Simulation summary

Q: What does MACE-MPA-0 (machine-learned potential) give for beta-silicon nitride?
A: The relative total energy (P31c phase taken as zero) is -6.05 meV/atom.

Task: estimate the r2SCAN result for Sn3N4 (I-43d) (remark: doubtful: it includes the strain energy of another functional's geometry).
Answer: relative total energy (P31c phase taken as zero) 11.52 meV/atom

Q: What does PET-OMat-S (machine-learned potential) give for Ge3N4 (germanium nitride) (I-43d, #220)?
A: The relative total energy (P31c phase taken as zero) is 63.48 meV/atom.